Calculated properties

Formula & Symmetry & expt. & Method & Formation energy [eV/atom] \\
\hline
K2Pd3S4 & Fddd, #70 & - & r2SCAN meta-GGA & -0.84 \\
Rh2S3 & Pbcn & formation enthalpy -262.8 kJ/mol (298 K) & r2SCAN meta-GGA & -0.63 \\
PtIn2 & Fm-3m, #225 & - & r2SCAN meta-GGA & -0.61 \\
clinopyroxene SrMnGe2O6 & - & - & r2SCAN+U & -2.32 \\
Ti3WN4 & Pm-3m, #221 & - & r2SCAN meta-GGA & -1.44 \\
Sr2MoO4 & Pbca & - & r2SCAN+U & -2.77 \\
Sr2LaIrO6 & P21/c, #14 & - & r2SCAN meta-GGA & -2.51 \\
alpha-triberyllium dinitride & - & formation enthalpy -1.2194 eV/atom (cubic, 298.15 K) & r2SCAN meta-GGA & -1.22 \\
vanadyl selenite & P21/c, #14 & - & r2SCAN+U & -1.67 \\
lead(IV) oxide & Pnma, #62 & PbO2 (P42/mnm): formation enthalpy -270.06 kJ/mol (298 K) & r2SCAN meta-GGA & -0.90 \\
Th2O(PO4)2 & Cmce & - & r2SCAN meta-GGA & -3.29 \\
Nd3NS3 & Pnma, #62 & - & r2SCAN meta-GGA & -2.21 \\
La2MgO4 & I4/mmm, #139 & - & r2SCAN meta-GGA & -3.44 \\
GaSnMoO6 & P42nm, #102 & - & r2SCAN+U & -2.01 \\
RbDyO2 & R-3m, #166 & - & r2SCAN meta-GGA & -2.98 \\
KZn4Sb3O12 & R3 & - & r2SCAN meta-GGA & -1.68 \\
NaNdO2 & I41/amd & - & r2SCAN meta-GGA & -2.87 \\
HfP2O6F2 & P-3m1, #164 & - & r2SCAN+rVV10 & -3.01 \\
NiSiO3 & C2/c & - & r2SCAN+U & -2.35 \\
AgRu(PO4)2 & C2/m, #12 & - & r2SCAN meta-GGA & -1.68 \\
hcp Cd & P63/mmc & Cd (α): formation enthalpy -0.14 kcal/mol (298 K, relative to γ-Cd) & r2SCAN meta-GGA & 0.00 \\
ZnBe3Se4 & P-43m, #215 & - & r2SCAN meta-GGA & -0.89 \\
Er3GaS6 & Cmc21 & - & r2SCAN meta-GGA & -2.01 \\
TlBaAsS4 & P21/m, #11 & - & r2SCAN+rVV10 & -0.96 \\